First-principles data

amorphous InGaZnO4 of low density (5.53 g/cm³), O atom (of a hydroxyl; neighbours Ga at 2.03 Å (which has 5 O), In at 2.08 Å (4 O); H at 0.981 Å; 0.98 Å from the defect) at interstitial H (charge +1; as a hydroxyl; nearest metals Ga at 2.4 Å, In at 2.7 Å, Ga at 2.8 Å, Zn at 2.9 Å and In at 3.5 Å) | DFT-r2SCAN (remark: such values missed their lab check; a learned potential made the glass) | ¹⁷O NMR quadrupolar coupling parameter C_Q 7.02 MHz | EFG asymmetry parameter η 0.61
amorphous oxide with a metal composition of In:Ga:Zn = 3:1:1, O atom (bonded to 2 In, 1 Ga and 1 Zn; 3.94 Å from the defect) at interstitial H (charge -1; as a hydroxyl; nearest metals In at 2.7 Å, In at 2.7 Å, In at 3.0 Å, In at 3.3 Å and In at 3.5 Å) | LAK on r²SCAN geometries (remark: such values missed their lab check; a learned potential made the glass; it may ionize in a larger cell; metals trap two of the electrons, and in HSE06 such forms are almost never as stable as charge +1) | ¹⁷O NMR quadrupolar coupling parameter C_Q 2.18 MHz